Within HSE06 hybrid DFT, an O vacancy decorated with 2 H atoms in the interfacial region of SiO₂ on the polar faces of GaN (SiO₂/GaN interface #1 (Ga-polar, (0001)), 0.7 Å on the amorphous SiO₂ side) (remark: one site in one model) is found to have a net spin moment, q = +2 of 0.00 μ_B.